Calculated properties

Formula, Space group, Case, Method, Remark, Result
"Zn-substituted SiGe (F-43m, Si-site dopant fraction 6.25%, dopant concentration 1.5×10²¹ cm⁻³)", -, "ordered alloy, periodic array of neutral dopants, at the undoped r2SCAN lattice, no spin-orbit coupling", TASK on r2SCAN geometries, not checked against measurements, energy of the conduction valley at L relative to the band edge (undoped host) 0.541 eV; change on doping in the energy of the conduction valley at L relative to the band edge 0.048 eV
vacant O site near the interface of (001)-oriented monoclinic ZrO2 on amorphous SiO2, -, "1.8 Å into the monoclinic ZrO2 from interface 2, at a site bonded to 3 Zr", hybrid DFT (HSE06), one site in one model; this method missed its lab check, transition level above valence band of monoclinic ZrO2 (+1/0) 4.18 eV; transition level below conduction band of monoclinic ZrO2 (+1/0) 1.03 eV; transition level above valence band of amorphous SiO2 (+1/0) 4.80 eV; transition level below conduction band of amorphous SiO2 (+1/0) 2.67 eV
amorphous In-Ga-Zn oxide (In:Ga:Zn = 1:2:1), -, "Ga atom (with a share of the trapped electrons; neighbours O at 1.86, 1.87 and 1.92 Å; nearest metal In at 2.64 Å; 1.7 Å from the defect) at an O vacancy (charge 0; the missing O was bonded to 1 In, 1 Ga and 1 Zn; nearest metals In at 1.3 Å, Ga at 1.7 Å, Zn at 3.2 Å, In at 3.4 Å and Zn at 3.5 Å)", LAK ΔSCF on r2SCAN geometries, not checked against measurements; a learned potential made the glass; includes a lasting rearrangement of the glass, core-level Ga 2p binding-energy shift (relative to its element's mean in the defect-free film) 0.08 eV
gallium nitride (GaN), -, "beryllium–fluorine complex (BeGa–FN), charge +1, Cs symmetry, local vibrational mode: the 2nd highest of 5", DFT (r2SCAN), may lie within the host's longitudinal optical band, harmonic wavenumber 781 cm-1
bare bixbyite In2O3(111), -, "recoil ejection of In from the surface, kick along the outward normal to the In atom, which has 5 In-O bonds to the surface and lies 0.87 Å below the highest atom, 1.78 nm² cell at 0 K", r2SCAN+rVV10 on r2SCAN geometries, not checked against measurements, frozen-atom removal energy (to take neutral In far away with every atom frozen) 12.22 eV
Ta4N5, I4/m, V on Ta's site, DFT (r2SCAN), -, Bader charge of V 1.57 e; magnetic moment of V 1.35 μB; relaxation volume -2.3 Å³; shortest V-N distance 2.03 Å
P adatom on Mo(100), -, -, RPBE, the same calculation in r2SCAN+rVV10 missed its lab check on barriers, hopping diffusion barrier in the easiest direction 1.658 eV
a single Ni adatom on Ta(110) under 1.5% of biaxial tension, -, -, r2SCAN+rVV10, -, distance to the nearest Ta atom (at its lowest site) 2.43 Å; height above the clean surface's outermost atom (at its lowest site) 1.70 Å; Bader charge (at its lowest site) -0.68 e; magnitude of its Hirshfeld spin moment (at its lowest site) 0.00 μB
the gas-phase abstraction Rh(cod)Cp + F → Rh(cyclo[CH2CH2CHCHCH2CHCHCH])Cp + HF, -, "cod: 1,5-cyclooctadiene", PBE0-D3(BJ)//ωB97X-D3(BJ), the same calculation in ωB97M-V missed its lab check on activation energies, "activation enthalpy at 298 K (from separated reactants, doublet path) -134.4 kJ/mol"
a-In–Ga–Zn–O with cation ratio In:Ga:Zn = 4:2:3, -, "In atom (with a share of the trapped electrons; neighbours O at 2.13, 2.20, 2.20 and 2.52 Å; nearest metal In at 2.96 Å; 4.1 Å from the defect) at an O vacancy holding one H (charge -1; as H on metal; the missing O was bonded to 1 In, 1 Ga and 1 Zn; nearest metals Ga at 1.8 Å, Zn at 2.5 Å, In at 2.6 Å, Zn at 3.0 Å and In at 3.5 Å)", DFT (r2SCAN), "a learned potential made the glass; it may ionize in a larger cell; metals trap two of the electrons, and in HSE06 such forms are almost never as stable as charge +1", gain of s electrons in the atom's sphere (relative to the same atom without the defect) 0.17
β-Ga2O3, C2/m, "Mg on Ga's site next to Zn on Ga's site, charge -1, spin 1/2, on the Ga site with 4 O at a mean 1.84 Å and the Ga site with 6 O at a mean 2.00 Å, about C1 symmetry, nucleus: Ga with 6 O at 1.94 to 2.10 Å, 3.4 Å from the atom with the most spin", hybrid DFT (HSE06), the isotropic part lacks core polarization, isotropic ⁶⁹Ga hyperfine coupling a -10.8 MHz; axial ⁶⁹Ga hyperfine coupling b (A∥ = a + 2b) 0.40 MHz
dissociation of adsorbed SiH4 into SiH3* and H* on Si-terminated CoSi2(111) bearing 1.8 PF3 per nm², -, 1.12 nm² cell, RPBE//rev-vdW-DF2, -, reverse activation barrier from the separately adsorbed products 1.32 eV; energy of the transition state relative to the gas-phase reactant 0.76 eV
orthorhombic titanium monosilicide (TiSi), "Pnma, No. 62", "tungsten diffusion via vacancies, on Ti's site, paired with a vacancy of Ti, axes b < c < a", optB86b-vdW on r2SCAN geometries, not checked against measurements, solute-vacancy binding energy (positive if they attract) 0.27 eV
reaction Zr(CH3)2Cp2* → Zr(CH3)Cp2* + CH3* on Al-terminated D023-ZrAl3(110), -, -, RPBE//rev-vdW-DF2, "the barrier may be too low, as DFT didn't follow the whole path; the barrier may be far too high, as the path may not begin at the reactant's lowest pose; the reactant is unbound in this method, so this means little", activation barrier from the adsorbed reactant 0.52 eV
cubic BN (F-43m) with O on 6.25% of the N sites (5.3×10²¹ cm⁻³), -, "periodic array of neutral dopants, at the undoped r2SCAN lattice, no spin-orbit coupling", LAK on r2SCAN geometries, not checked against measurements, number of free electrons per dopant 1
wurtzite AlN, P63mc, "B on Al's site next to interstitial N, charge +1, spin 1, about Cs symmetry, nucleus: Al with 4 N at 1.87 to 1.90 Å, 4.2 Å from the atom with the most spin, mean of 2 alike", r2SCAN on HSE06 geometries, the ground state is unsure, quadrupole coupling eQVzz/h of ²⁷Al 2.15 MHz; net spin on the atom (in its Voronoi cell) 0.008 electrons
H2O on acac-precovered Rh(211) (1.7 acac/nm²), -, "1.78 nm² cell, acac: acetylacetonate", rev-vdW-DF2, -, shortest bond from adsorbate O to surface Rh 2.20 Å; longest O-H bond length within the adsorbate 1.01 Å
MgZnO2 (Pmc21) with Ce on 6.25% of the Zn sites (1.3×10²¹ cm⁻³), -, "ordered alloy, periodic array of neutral dopants, at the undoped r2SCAN lattice, no spin-orbit coupling", TASK on r2SCAN geometries, the same calculation in HSE06 missed its lab check, optical effective mass along a (undoped host with as many electrons in rigid bands) 0.502 m_e; optical effective mass along b (undoped host with as many electrons in rigid bands) 0.531 m_e; optical effective mass along c (undoped host with as many electrons in rigid bands) 0.513 m_e
gaseous WOCl4(NCMe), -, name: (acetonitrile)tetrachlorooxotungsten, G0W0@ωB97X-D3(BJ)//ωB97X-D3(BJ), not checked against measurements, "binding energy of occupied level 13 (counted from the highest, with levels of like energy grouped) 17.0 eV; binding energy of occupied level 14 (counted from the highest, with levels of like energy grouped) 17.3 eV; binding energy of occupied level 15 (counted from the highest, with levels of like energy grouped) 18.7 eV; binding energy of occupied level 16 (counted from the highest, with levels of like energy grouped) 24.4 eV; binding energy of occupied level 17 (counted from the highest, with levels of like energy grouped) 25.1 eV; binding energy of occupied level 18 (counted from the highest, with levels of like energy grouped) 26.1 eV"
α-alumina, "R-3c, No. 167", "lanthanum–zirconium complex (LaAl–ZrAl), charge +2, spin 1/2, about C1 symmetry, nucleus: O with 4 Al at 1.88 to 2.24 Å and 1 O at 2.09 Å, with the most spin", hybrid DFT (HSE06), -, principal ¹⁷O hyperfine value (smallest in size) 27.3 MHz; principal ¹⁷O hyperfine value (middle in size) 27.5 MHz; principal ¹⁷O hyperfine value (largest in size) -232 MHz; core-polarization part of the isotropic ¹⁷O hyperfine coupling 72.8 MHz
metathesis reaction SnCl4 + GeH4 → SnHCl3 + GeH3Cl in the gas phase, -, -, ωB97M-V//ωB97X-D3(BJ), not checked against measurements, reaction enthalpy at 298 K 2.0 kJ/mol; Gibbs energy of reaction at 100 °C and 1 bar -8.2 kJ/mol; Gibbs energy of reaction at 200 °C and 1 bar -11.3 kJ/mol; Gibbs energy of reaction at 300 °C and 1 bar -14.5 kJ/mol; Gibbs energy of reaction at 400 °C and 1 bar -17.7 kJ/mol
HZO (HfZrO4), "Pc, No. 7", "rhodium-for-hafnium substitution (RhHf), net spin 0 μB at charge -3 and 1 μB at charge -4, in a metastable form at charge -3", DD-r2SCAN, it has rearranged away from the named sites; a lower electronic state was found; one charge is never the lowest (negative U); the host also self-traps holes; such values missed their lab check, vertical emission energy if radiative (hole capture at charge -4) 3.49 eV
alpha-quartz SiO2(0001) bearing 9.7 geminal silanol groups per square nanometer, -, "Al atom (in C6H20AlN3; bonded to 3 N, and to O of the surface) of reacted Al(NMe2)3 (turned into C6H20AlN3 (with H2 from the slab, on O)), coverage 0.70 per nm²", HSE06 ΔSCF on r2SCAN+rVV10 geometries, "its lab check passed, but had no case like this; its calibration, in a metal, may not carry over; other products may be lower", "core-level Al 2p3/2 binding energy (from the vacuum level of the adsorbate-free surface, calibrated to one measured line) 80.21 eV"
"the aqueous cleavage of the Si-Ge bond of Si(OH)2-Ge on an edge of a ten-atom cage cut from silicon and capped with H, as on a (100) face, with Si elsewhere (a cluster model of SiGe) by water", -, "3 further explicit waters, in pure water, associative path", ωB97M-V/C-PCM//B3LYP-D4, this method missed its lab check, "Gibbs energy of the reactant complex relative to the separated reactants (25 °C) 13.9 kJ/mol; Gibbs energy of the first transition state relative to the separated reactants (Si-O forms, 25 °C) 57.5 kJ/mol; Gibbs energy of the first intermediate relative to the separated reactants (adduct, 25 °C) 53.1 kJ/mol; Gibbs energy of the second transition state relative to the separated reactants (Si-Ge breaks and H transfer, 25 °C) 57.3 kJ/mol; Gibbs energy of the second intermediate relative to the separated reactants (with the bond broken and a new group on the center, 25 °C) 52.8 kJ/mol; Gibbs energy of the third transition state relative to the separated reactants (2 H transfers, 25 °C) 60.1 kJ/mol"